Simulation summary

formula & space group & method & remark & atomic volume [Å³ per atom] \\
\hline
BiSb$_{3}$ & R3m & PET-MAD-S 1.6 (machine-learned potential) & doubtful: it relaxed to a cell whose proportions differ from the given one's by over 8% & 33.2 \\